DFT results

Crystal, Symmetry, Theory, Result
Pa2CrSrO8, Cmmm, hybrid DFT (HSE06), calculated least direct gap 2.32 eV; calculated band gap with spin-orbit coupling 2.33 eV
HgPb2CsBr8, P-1, r²SCAN+rVV10, plasma frequency 2.06 eV; rms Fermi velocity 11.3 ×10⁵ m/s; resistivity times mean free path 131 ×10⁻¹⁶ Ω m²; lowest plasma frequency 0.01 eV; highest plasma frequency 3.56 eV; resistivity times mean free path along best axis 43.5 ×10⁻¹⁶ Ω m²
GaPdV6, Pm-3, DFT (r2SCAN), formation energy -0.20 eV per atom
Al2Pd8Se, C2/m, DFT (r2SCAN), mean Bader charge (Pd) -0.47 e; mean Bader charge (Al) 1.97 e; mean Bader charge (Se) -0.15 e